Computed values

Compound  Symmetry  Case  Method  Remark  Result
Al(C2H5)3* + ScBr3* → Al(C2H5)3Br* + ScBr2* on Al3Sc(111) (Al/Sc termination)  -  -  rev-vdW-DF2  the saddle is only one stage's, and another may be higher; DFT didn't follow the whole path  Sc-Br distance in the transition state (breaking bond) 3.92 Å; Al-Br distance in the transition state (forming bond) 2.39 Å; magnitude of the transition state's imaginary frequency (rigid slab) 38 cm-1; net Bader charge on the adsorbate in the transition state -0.71 e; zero-point correction to the forward barrier -0.02 eV
amorphous Al2O3 bearing 7.2 OH groups per square nanometer  -  surface Al atom (bonded to 4 O, and to C of the adsorbate; 1.5 Å below the adsorbate-free surface's top heavy atom) beside reacted ZnEt2 (split into C2H5Zn (on O) and C2H5 (on Al)), coverage 0.45 per nm²  r2SCAN on r2SCAN+rVV10 geometries  one small patch, and a learned potential made the glass; the surface is metastable, as it has a lower form; other products may be lower  Bader charge of Al (ground state) 2.46 e; Bader charge of Al (with the core hole, counting its charge) 2.76 e
monoclinic zirconia  P21/c  vacancy–germanium complex (VO–GeZr), charge 0, on the O site with 3 Zr at 2.05 to 2.16 Å, atom: Ge with 3 O at 1.90 to 2.03 Å, part of the defect  HSE06 ΔSCF on r2SCAN geometries  such values missed their lab check  core-level Ge 2p binding-energy shift (relative to Ge on Zr's site at charge 0) -1.22 eV
methyl-terminated amorphous SiO2 with residual OH (2.8 Si-CH3 and 1.4 OH per nm²), a model of SiOCH  -  reaction benzaldehyde → C7H6O(CH3)* (in which the surface's Si-C bond parts, with what it took from the surface in brackets), 1.45 nm² cell, gas at 10 Pa  transition-state theory on ωB97M-V//r2SCAN+rVV10  r2SCAN+rVV10 missed its lab check on sticking probabilities; a lower, reacted state exists; one patch of a glass that a learned potential made; the slab may have a lower form; with estimated vibrations  log10 of the net rate per site in s⁻¹, ignoring competing reactions (150 °C) -29.6; log10 of the net rate per site in s⁻¹, ignoring competing reactions (250 °C) -24.2; log10 of the net rate per site in s⁻¹, ignoring competing reactions (350 °C) -20.5; log10 of the net rate per site in s⁻¹, ignoring competing reactions (450 °C) -17.8
disilicon dinitride oxide  Cmc21  silicon–nitrogen divacancy (VSi–VN), charge +1, spin 1, about C1 symmetry, nucleus: O with 2 Si at 1.62 to 1.63 Å, 2.62 Å from the atom with the most spin  DD-PBE0 on HSE06 geometries  -  isotropic ¹⁷O hyperfine coupling a -3.82 MHz; axial ¹⁷O hyperfine coupling b (A∥ = a + 2b) -3.55 MHz; quadrupole coupling eQVzz/h of ¹⁷O -5.32 MHz; net spin on the atom (in its Voronoi cell) 0.037 electrons
amorphous InGaZnO4 of low density (4.75 g/cm³)  -  In atom (neighbours O at 2.13, 2.14, 2.17 and 2.33 Å; H at 1.74 Å; nearest metal Zn at 2.87 Å; 1.74 Å from the defect) at interstitial H (charge -1; as H on metal; nearest metals In at 1.7 Å, In at 3.0 Å, Ga at 3.2 Å, In at 3.3 Å and Zn at 3.6 Å)  DFT-r2SCAN  such values missed their lab check, which had only other elements; a learned potential made the glass; usually not the lowest form at this charge  quadrupole coupling C_Q of ¹¹⁵In -353 MHz; field-gradient asymmetry η 0.46
Ba-substituted m-phase Hf0.5Zr0.5O2 (P21/c) with a Ba cation fraction of 9.38% and a compensating O-vacancy fraction of 4.69%  -  stress-free, one quasi-random Zr15Hf14Ba3O61 cell  DFT (LDA)  not checked against measurements; a more distorted form of the stress-free polar phase is lower  energy relative to the polar Pca21 phase -20.6 meV per formula unit
wurtzite Al0.67Sc0.33N with titanium substituted on 18.8% of cation sites and a compensating cation-vacancy concentration of 6.25% of cation sites  -  stress-free, one quasi-random Al20Sc16Ti9N48 cell, single domain  DFT-r2SCAN  not checked against measurements  piezoelectric constant e33 5.53 C/m²; piezoelectric constant e31 -0.89 C/m²; piezoelectric constant e15 -0.05 C/m²; piezoelectric constant e31,f of a clamped film -7.48 C/m²
gas-phase dissociation NiF(dmamp) → NiF + dmamp  -  dmamp: 1-dimethylamino-2-methyl-2-propoxo  ωB97M-V//ωB97X-D3(BJ)  not checked against measurements  bond dissociation energy at 0 K 4.55 eV
AlMe3 adsorbed on fluorinated bixbyite In2O3(111), with 3.4 bridging F per nm²  -  coverage 0.56 per nm², intact  r2SCAN+rVV10  at best metastable, as a reacted form is lower in r2SCAN+rVV10  shortest bond from adsorbate C to surface In 2.37 Å; shortest bond from adsorbate Al to surface O 1.84 Å; largest change in Al-C bond length on adsorption 0.229 Å
isolated neutral Se–Tl diatomic system  -  lowest electronic state found, relative to the separate atoms  scalar-relativistic LDA  not checked against measurements  interaction energy (0.8 Å apart) 606.6 eV; interaction energy (0.9 Å apart) 371.3 eV; interaction energy (1 Å apart) 229.1 eV
hafnium oxide  -  knocked-on oxygen atom, monoclinic baddeleyite structure, axes a < b < c, β = 99°, bonded to 3 Hf, 192-atom cell at 0 K, kicked along [0.79 -1 0.68], 33° from pointing at a bonded neighbour, on a line that passes 1.0 Å from the O atom 2.6 Å ahead, one trajectory after a recoil of 29.7 eV  r2SCAN molecular dynamics  -  number of vacant Hf sites left 0.00; number of vacant O sites left 1; number of atoms left out of place (interstitial, shifted or on another element's site) 2; number of atoms that took a like atom's site 1; final distance of the struck atom from its site 4.9 Å
the gas-phase dissociation IrCl2Br⁺ → IrClBr⁺ + Cl  -  -  ωB97M-V//ωB97X-D3(BJ)  not checked against measurements; a ground state's spin is unsure  dissociation energy at 0 K 2.73 eV
the reaction CH3CHCH* → CH3CCH* + H* on Mo/N-terminated β-Mo2N(001)  -  -  rev-vdW-DF2  this method missed its lab check  activation barrier from the adsorbed reactant 0.32 eV
gaseous SiCl2(thf)⁻  -  doublet, in loosely held pieces, anion of: dichloro(tetrahydrofuran)silicon  ωB97X-D3(BJ)  -  zero-point energy 3.296 eV
polar orthorhombic Hf0.5Zr0.5O2 (space group 29) with cation-site Er at 18.8% and compensating O vacancies on 4.69% of the O sublattice  -  stress-free, one quasi-random Hf13Zr13Er6O61 cell, single domain, axis 1 the long one and 3 along the polarization as counted from fluorite  DFT-HSE06  not checked against measurements; the polar phase is strongly distorted; a more distorted form of the stress-free polar phase is lower  piezoelectric constant d31 0.0 pm/V; piezoelectric constant d32 -1.6 pm/V; piezoelectric constant d15 1.3 pm/V; piezoelectric constant d24 9.3 pm/V